crystal, symmetry, theory, remark, ΔHf [eV atom⁻¹]
YNbSi (yttrium niobium silicide), P4/nmm, r²SCAN, -, -0.70
ordered Ta0.5Nb0.5Ru2Co, I4/mmm, SevenNet-0 (machine-learned potential), -, -0.13
ordered SrAuAs0.25P0.75, Imm2, r²SCAN, doubtful: it includes the strain energy of another functional's geometry, -0.95
W3Ru, Immm, MS-PBEl, -, 0.15
HgAg2SiTe4, Pmn2_1, LDA, doubtful: it includes the strain energy of another functional's geometry, -0.05
BiGaO3 (bismuth gallium oxide), R-3, revTPSS, doubtful: it includes the strain energy of another functional's geometry, -1.48
Zr3CN2, Immm, PET-OMat-S (machine-learned potential), -, -1.56
CuAg2PS4, I-4, rSCAN, doubtful: it includes the strain energy of another functional's geometry, -0.31
Cs4InF5, I4, LDA, doubtful: it includes the strain energy of another functional's geometry, -2.63
AgAuIn2Te4 (silver gold indium telluride), Fmm2, GGA-PBEsol, -, -0.16
SrBaSeSO8, P3m1, r2SCAN+D3(BJ)-ATM, -, -2.12
HfTe (hafnium telluride), I4_1md, GGA-PBEsol, -, -0.72
ZrTiPbN2 (zirconium titanium lead nitride), Cmcm, r²SCAN, -, -1.12
MgScIrPt intermetallic, F-43m, GGA-PBEsol, -, -0.86
NiAg2Zn3 intermetallic, P4/mmm, GGA-PBEsol, -, -0.13
Al3GaTiO8, Cm, HSE, -, -2.92
ZrGe (zirconium germanide), P6_3/mmc, HSE, doubtful: it includes the strain energy of another functional's geometry, -0.67
YCu2Ag2Zn2, Imm2, PET-OMat-S (machine-learned potential), -, -0.20
K3YLu2Te6 (potassium yttrium lutetium telluride), C2/m, r2SCAN+rVV10, -, -1.61
LiCaAs, P-6m2, GGA-PBEsol, -, -0.92
MgCdHgS3 (magnesium cadmium mercury sulfide), P3m1, GGA-PBEsol, -, -0.73
Pb2Zn2Se3Te, R3m, WC, doubtful: it includes the strain energy of another functional's geometry, -0.36
ordered AlGe0.5Si0.5, Cm, LDA, -, 0.12
InGa3As2P2, Amm2, r²SCAN, -, -0.43